Formula	Symmetry	Theory	Result
tetragonal CaMoNiP2	I-4m2, no. 119	DFT-r2SCAN	shear modulus 35.9 GPa; Young's modulus 93.5 GPa; Poisson ratio 0.30; density 4.96 g/cm³; hydrostatic bulk modulus 66.9 GPa; universal anisotropy index 3.1
orthorhombic CuCoTiS4	Imma, no. 74	DFT-r2SCAN	quadrupole coupling size (Co) 7.37 MHz; highest NQR line (Co) 1.57 MHz; field gradient Vzz (Ti) -1.48 ×10²¹ V/m²; field gradient's asymmetry (Ti) 0.73; quadrupole coupling size (Ti) 8.83 MHz; highest NQR line (Ti) 1.79 MHz
rhombohedral Ca2LaNi2Pt7	R-3m, no. 166	DFT-r2SCAN	states at the Fermi level per eV per atom of its element (Ca 3d) 0.16; states at the Fermi level per eV per atom of its element (La 5d) 0.35; states at the Fermi level per eV per atom of its element (La 4f) 0.063; states at the Fermi level per eV per atom of its element (Ni 3d) 0.52; states at the Fermi level per eV per atom of its element (Pt 5d) 0.41
monoclinic Ti3Ni7	C2/m, no. 12	DFT-r2SCAN	states at the Fermi level per eV per atom of its element (Ti 3d) 0.80; states at the Fermi level per eV per atom of its element (Ni 3d) 0.34
tetragonal Ni2Pd5	I4/mmm, no. 139	DFT-r2SCAN	site moments (Ni) 0.91 μB
Mg2CoGa	P63/mmc	DFT-r2SCAN	shear modulus 40.6 GPa; Young's modulus 102 GPa; Poisson ratio 0.26; density 4.41 g/cm³; hydrostatic bulk modulus 66.9 GPa; universal anisotropy index 0.34
Nb2Cr3Si	P63/mmc	DFT-r2SCAN	colour CIELAB (L*) 82; colour CIELAB (a*) 0.00; colour CIELAB (b*) 1; colour CIELAB (C*) 1
tetragonal Ac2O2Te	I4/mmm, no. 139	DFT-r2SCAN	bulk modulus 65 GPa